BeCs4As2 (R-3m, #166) / PET-OMat-S+D3(BJ) (machine-learned potential) (remark: without LO-TO splitting) / highest phonon wavenumber at q = 0 (without LO–TO splitting) 764 cm^-1
gamma′-Ni3Al (Pm-3m), +3.6% biaxial strain in the (110) plane / GGA-PBEsol (remark: without LO-TO splitting) / highest phonon wavenumber at q = 0 (without LO–TO splitting) 343 cm^-1